Simulation summary

Crystal & Symmetry & Case & Functional & Remark & Result \\
\hline
Co(CH2CHCH2) adsorbed on Co/Si-terminated CoSi(100) precovered with 15.4 Si per nm² & - & 1.17 nm² cell & rev-vdW-DF2 & the surface itself rearranges; the layer rearranges into a higher form than its reference, and a lower one may exist & Bader net charge Q$_{ads}$ -1.05 e; adsorption-induced work function shift Δφ -0.39 eV; highest harmonic vibrational frequency of the adsorbate 3115 cm^-1 \\
reaction Rh(CH3CH(CH2)CH3)Cl2* → Rh(CH3C(CH2)CH3)Cl2* + H* on Al/Rh-terminated RhAl(110) & - & - & optB88-vdW//rev-vdW-DF2 & this method puts whole depositions too far uphill & energy change of the surface reaction, each species adsorbed on its own -0.30 eV \\
formation of IrH(NH$_2$)Cl(CO)$_3$ from IrCl(CO)$_3$ and NH$_3$ by gas-phase oxidative addition & - & - & ωB97X-D3(BJ) & - & Hirshfeld atomic charge q(Ir) in the product 0.16 e \\
the gas-phase reaction Ga(OMe)3 + H2S → Ga(OMe)2(SH) + MeOH & - & - & PBE0-D3(BJ) & not checked against measurements & enthalpy change of the reaction at 298 K -44.5 kJ/mol; reaction entropy change at 298 K, 1 bar 14 J/(mol K) \\
beta-gallia & C2/m, #12 & Ga self-interstitial, charge state +1 & DFT-r2SCAN & - & net Bader charge of one gallium atom located 0.0 Å from the centre of the defect 1.41 e; O Bader charge averaged over 4 atoms located 2.0 Å from the center of the defect -1.30 e; net Bader charge of one gallium atom located 2.3 Å from the centre of the defect 1.29 e; net Bader charge of one gallium atom located 2.7 Å from the centre of the defect 1.88 e; Ga Bader charge averaged over 2 atoms located 2.9 Å from the center of the defect 1.90 e; net Bader charge of one oxygen atom located 3.1 Å from the centre of the defect -1.29 e \\
amorphous HfO2 with 6.7 OH per nm² & - & surface O atom (bonded to Hf, and to Hf of the adsorbate; level with the adsorbate-free surface's top heavy atom) beside the adsorbed product of the step O-HfCl3* + H2O → O-HfCl2(OH)* + HCl (earlier: HfCl4 binds at O-H and loses Cl as HCl), coverage 0.84 per nm² & r²SCAN ΔSCF on r²SCAN+rVV10 geometries & its lab check passed, but had no case like this; one small patch, and a learned potential made the glass; the product may have lower forms & O 1s BE (vs. E$_{vac}$ of the adsorbate-free surface, one-point calibration to experiment) 534.68 eV; ΔBE(O 1s) vs. the substrate peak 0.33 eV; initial-state contribution to the O 1s core-level shift relative to the substrate peak 0.03 eV; final-state term of ΔE$_B$(O 1s) relative to the substrate peak 0.30 eV \\
reaction 1/2 [RhCl(CO)2]2(g) + HCHO(g) → Rh(s) + 3 CO(g) + 1/2 H2(g) + HCl(g) & - & - & optB88-vdW//rev-vdW-DF2 & this method missed its lab check, putting depositions too far uphill & E$_{elec}$(products) − E$_{elec}$(reactants) 2.00 eV; reaction free energy ΔG(T = 200 °C, p$_i$ = 1 bar for each gas) -0.24 eV; reaction free energy ΔG(T = 300 °C, p$_i$ = 1 bar for each gas) -0.64 eV; reaction free energy ΔG(T = 400 °C, p$_i$ = 1 bar for each gas) -1.05 eV \\
a-InGaZnO$_4$ at a low density of 5.53 g/cm³ & - & Ga atom (bonded to 4 O; 3.46 Å from the defect) at an O vacancy holding one H (charge +1; as H on metal; the missing O was bonded to 2 In and 1 Zn; nearest metals In at 1.9 Å, In at 2.0 Å, In at 3.2 Å, Zn at 3.4 Å and In at 3.4 Å) & DFT-r2SCAN & not checked against measurements; a learned potential made the glass; includes a lasting rearrangement of the glass; without the cell's charged background, about 0.2 eV higher per unit of positive charge; with the core hole its sign may differ & Ga 1s XPS binding energy shift (initial-state approximation) referenced to the mean of all Ga sites in the defect-free film 0.44 eV; Ga 1s binding energy shift without final-state effects, relative to the same atom in the absence of the defect -0.07 eV \\
hafnium zirconate & P$\bar{1}$, #2 & P interstitial, ordered alloy, chemical potentials referenced to the elemental phases & DFT-HSE06 & a lower state may be missing; not checked against measurements & formation energy ΔE$_f$ with the Fermi level at the center of the bandgap 1.75 eV; defect charge state q (E$_F$ at midgap) 3 e; E$_f$(q = +3, E$_F$ = E$_{VBM}$) -6.43 eV; E$_f$(q = +1, E$_F$ = E$_{VBM}$) 0.80 eV; E$_f$(q = -1, E$_F$ = E$_{VBM}$) 9.14 eV; E$_f$(q = -3, E$_F$ = E$_{VBM}$) 18.12 eV \\
rutile germanium oxide & P4$_2$/mnm, #136 & oxygen divacancy, ground-state configuration in each charge state & DFT-HSE06 & it may have changed its form; not checked against measurements & formation energy at +2% (001) biaxial strain relative to the unstrained crystal, q = 0 -493 meV \\
Ca-Si co-doped wurtzite AlN with 8.33% Ca and 8.33% Si on the cation sites & - & σ = 0, monodomain, single SQS configuration, Al$_{40}$Ca$_4$Si$_4$N$_{48}$ & r²SCAN+rVV10 & not checked against measurements & second-order elastic constant C11 355 GPa; second-order elastic constant C12 132 GPa; second-order elastic constant C13 111 GPa; second-order elastic constant C33 333 GPa; second-order elastic constant C44 104 GPa \\
H-loss channel forming HfCl⁻ in DEA to gaseous HfHCl & - & - & CCSD(T)//ωB97X-D3(BJ) & not checked against measurements & thermodynamic threshold (T = 0 K) 2.43 eV \\
polar orthorhombic (Pca21) Hf0.5Zr0.5O2 with Si on 6.25% of the cation sites & - & (111) film at 0% biaxial strain, one quasi-random Hf15Zr15Si2O64 cell, uniform polarization reversal through the tetragonal structure & r²SCAN+rVV10 & not checked against measurements; the tetragonal structure is distorted & ΔE$_{sw}$ (switching barrier) 21.9 meV per formula unit; energy difference between the reversed and initial states at fixed dopant positions 8.2 meV per formula unit; c-axis spontaneous polarization, half the polarization change on switching 44.2 μC cm⁻²; spontaneous polarisation normal to the film surface, P$_s$,⊥ 25.8 μC cm⁻² \\
gas-phase reaction NBr3 → NBr2 + Br & - & - & ωB97M(2)//PBE0-D3(BJ) & not checked against measurements & bond dissociation enthalpy at 298 K 119.7 kJ/mol \\
*SiICH$_3$ → *CH$_3$ + *SiI on the Si-terminated (10$\bar{1}$2) facet of NbSi$_2$ & - & - & RPBE//rev-vdW-DF2 & not checked against measurements; a pose with a barely broken bond is lower & energy change of the surface reaction, each species adsorbed on its own -0.50 eV \\
a-SiO$_2$ with 4.1 F/nm² & - & reaction aniline → NHPh* + H* (by N-H scission, opening one of the surface's Si-O bonds), 1.45 nm² periodic slab model & HSE06-D3(BJ)//r²SCAN+rVV10 & not checked against measurements; one patch of a glass that a learned potential made; the slab has a lower form & reaction energy from the separated reactants to the adsorbed products -0.38 eV \\